Computed values

PBEsol predicts that C4Si3Ti (space group P-4m2) has a reciprocal of the direction-averaged inverse hole effective mass of 0.655 m₀, a Hill-averaged shear modulus GH of 94.48 GPa, a polycrystalline Young's modulus (Hill) of 245.7 GPa, a C11 of 430.3 GPa and a C12 of 43.21 GPa.
PBEsol gives Sr2BiNbO6 (space group R-3) a reciprocal of the direction-averaged inverse hole effective mass of 0.436 m₀, a Hill-averaged shear modulus GH of 37.19 GPa, a polycrystalline Young's modulus (Hill) of 101.8 GPa, a C11 of 228.5 GPa and a C12 of 117.6 GPa.
LDA gives CsSe2Y (space group R3m) a reciprocal of the direction-averaged inverse hole effective mass of 0.500 m₀.
r²SCAN predicts that GaO4Sb (space group P2/c) (remark: doubtful) has a reciprocal of the direction-averaged inverse hole effective mass of 4.826 m₀.